DFT results

Q: What does DD-RSH-CAM give for interstitial Ag in GaAl7N8 (Cm) (an ordered alloy)?
A: The nearest-neighbor Ag-N distance (charge state +2) is 2.06 Å, the nearest-neighbor Ag-N distance (charge state +1) is 2.05 Å and the nearest-neighbor Ag-N distance (charge state -1) is 2.00 Å.